{"compound": "thermal ALD of CoSi2 on Si-terminated CoSi2(111) from CoH(PF3)4, then SiH2Cl2", "system": "doses: 10 Pa for 2 s then 100 Pa for 10 s, with 5 s purges", "method": "a mean-field microkinetic model on rev-vdW-DF2 (worse than guessing on published processes)", "remark": "this model missed its lab check; growth from the precursor alone may be false; some by-products' volatility is assumed; no growth of CoSi2; that may be false, as this functional puts deposition too far uphill", "net GPC (Co, 100 °C) [atoms/nm²]": 0.00, "net GPC (Si, 100 °C) [atoms/nm²]": 0.00, "net GPC (Co, 200 °C) [atoms/nm²]": 0.00, "net GPC (Si, 200 °C) [atoms/nm²]": 0.00, "net GPC (Co, 300 °C) [atoms/nm²]": 0.022, "net GPC (Si, 300 °C) [atoms/nm²]": 0.043}
{"compound": "non-centrosymmetric orthorhombic Pca21 HfO2 with S on 3.12% of the anion positions", "system": "stress-free, Hf32O62S2 cell, single domain, axis 1 the long one and 3 along the polarization as counted from fluorite", "method": "HSE06 hybrid DFT", "remark": "not checked against measurements", "C44 [GPa]": 87, "C55 [GPa]": 91, "C66 [GPa]": 132}